crystal  system  method  remark  shortest Si_ads–W_surf bond distance [Å]  shortest H_ads–W_surf bond distance [Å]  largest change in Si–Si bond distance upon adsorption [Å]  largest change in silicon-hydrogen bond length on adsorption [Å]
Si<sub>2</sub>H<sub>6</sub> on clean W(110)  adsorbed as the whole molecule, 0.88 per square nanometre  r2SCAN+rVV10  partly dissociated, with a bond stretched by over 18%; at best metastable, as a reacted form is lower in r2SCAN+rVV10  2.47  1.81  0.565  0.284